ScLiS2 (R3m) by PBEsol -> formation enthalpy -1.77 eV atom⁻¹
SrLaSi2 (Cmcm) by r²SCAN+D3(BJ) -> formation enthalpy -0.70 eV atom⁻¹
La2RuLi3 (R-3m), on the lattice of La2RuZn3 by SCAN+rVV10 -> density of states within about 0.2 eV of the Fermi energy 0.715 states/eV per atom
NaRbBi2S4 (C2) by AM05 -> me* 0.31 m_0